Crystal	Space group	Case	Theory	Remark	Result	expt.
Co21Ga2B6	Fm-3m	-	r2SCAN	-	Wulff shape elongation 1; equilibrium morphology flatness 1; weighted surface energy γ̄ (Wulff shape) 2.33 J/m^2; formation energy at a particle size of 5 nm 0.064 eV atom⁻¹; sphericity of the equilibrium crystal shape 0.96	-
Th2In	I4/mcm	(001) surface	r²SCAN+rVV10	-	work function Φ 3.93 eV	-
Nb18VGa11	C2	-	r2SCAN	-	calculated band gap 0.00 eV	-
K2WO4 (potassium wolframate)	C2/m	neutral O-site vacancy	r2SCAN	-	change in net magnetic moment per vacancy 0.00 μB	-
Ti2AuAl	P4/mmm	-	r2SCAN	the magnetic order is undecided	maximum local magnetic moment 0.81 μB; saturation magnetisation μ_0M_s 0.37 T; magnitude of the spin polarisation of the Fermi-level density of states 34 %; energetic preference for ferromagnetism over the lowest-lying alternative ordering 2 meV per magnetic atom	-
Ba16HgMn7I48	P-1	-	r²SCAN+U+rVV10	-	lightest principal electron mass 37.11 m_0; interband spacing to the next-higher band at the electron band edge 1.43 eV; closest approach in energy of the next band to the lowest conduction band in the vicinity of the CBM 1.32 eV; energy of the lowest opposite-spin conduction state above the conduction band minimum 0.00 eV; effective hole mass mh* along the direction of smallest mass 4.02 m_0; hole effective mass in the heaviest direction 32 m_0	-
Mg2PdAg	P4/mmm	-	r2SCAN	-	B0 83 GPa	-
Ti8Nb2CrSb5	I422	-	PBEsol	-	density 7.21 g cm⁻³; energy above the convex hull of competing phases 29 meV/atom; DOS(EF) 0.71 per eV per atom	-
Sc2RuZn3(11-23) surface	R-3m	-	r2SCAN	-	E_surf 1.55 J/m^2	-
Rb2Zn5As4	Cmcm	-	r²SCAN+rVV10	-	Wulff shape elongation 1.03; equilibrium morphology flatness 1.11; weighted surface energy γ̄ (Wulff shape) 0.59 J/m^2; formation energy at a particle size of 5 nm -0.340 eV atom⁻¹; sphericity of the equilibrium crystal shape 0.95	-
InIrO4	P2/c	-	r²SCAN+rVV10	-	magnetic moment 0.00 μB per atom	-
Mg2TeS	I-42d	-	HSEsol	-	mean atomic volume 27.2 Å³ per atom	-
ScPt8	I4/mmm	-	r²SCAN+rVV10	-	B0 258 GPa	-
HfZr3C2	R-3m	-	r²SCAN+rVV10	-	rigidity modulus 75.3 GPa; Young's modulus 192 GPa	-
Hf4GaN2(001) surface	Cmcm	-	r2SCAN	-	E_surf 2.13 J/m^2	-
K2AgNbS4	Fddd	-	r²SCAN+rVV10	-	calculated band gap 2.40 eV	-
Au3(BN4O12)(NO2)4(NO3)12(110) surface	P-1	-	r²SCAN+rVV10	-	E_surf 0.11 J/m^2	-
ZrCo7Pd24(100) surface	Pm-3m	-	r2SCAN	-	E_surf 1.72 J/m^2	-
TbSbTe	Pnma	-	r2SCAN	-	density 7.96 g cm⁻³; energy above the convex hull of competing phases 5 meV/atom; DOS(EF) 0.09 per eV per atom	-
Ba2MnTe3(001) surface	Pnma	-	r2SCAN	-	E_surf 0.37 J/m^2	-
trechmannite (AgAsS2)	-	-	evGW0 from r²SCAN	-	lowest direct quasiparticle bandgap at the evGW₀ level 2.52 eV	AgAsS2 (phase not stated): smallest direct gap 2.14 eV (293 K, photoconductivity spectral maximum)
SiAsS	P-1	anion: S	r²SCAN+rVV10	-	ΔE_hydrolysis (to H2S) -1.47 eV per H₂O	-
Bi16Ti15VO56	P-1	-	r2SCAN	-	density 7.41 g cm⁻³; energy above the convex hull of competing phases 43 meV/atom; cohesive energy 5.44 eV atom⁻¹	-
Ca2Fe7O11	C2/m	-	r²SCAN+U+rVV10	-	maximum local magnetic moment 3.86 μB; saturation magnetisation μ_0M_s 0.00 T; energetic preference for ferromagnetism over the lowest-lying alternative ordering -96 meV per magnetic atom	-
LiYSc2Te4(100) surface	I4/mmm	-	r2SCAN	on (100), N next to Sc, H to Li and Sc	EFS(NH3 dissociation, adjacent fragments, r²SCAN) -0.09 eV	-
Hf5Hg3(112) surface	I4/mcm	-	r2SCAN	-	E_surf 1.62 J/m^2	-
SrCu16Fe7Sn8Se32	I-42m	-	r2SCAN	-	magnetic moment 0.00 μB per atom	-
SbTe2(20-21) surface	P-3m1	-	r²SCAN+rVV10	-	work function Φ 4.79 eV	-
MgHg3S4	P-43m	-	an optimally tuned hybrid (PBE-based, with a spin-orbit correction)	-	calculated energy difference ΔEg between the smallest direct and fundamental band gaps using the optimally tuned (OT) hybrid 0.00 eV	-
LiBaP	P63/mmc	(10-12) surface	r2SCAN	on (10−12), C next to Ba and Li, H to P	EFS(CH4 dissociation, adjacent fragments, r²SCAN) -0.22 eV	-
Hg4TeS3	Pmn21	-	r²SCAN+rVV10	-	mean atomic volume 27.7 Å³ per atom	-
AcGaO3	Pm-3m	face: (2 1 1)	a search for surface states (r²SCAN)	-	calculated surface band gap 3.77 eV	-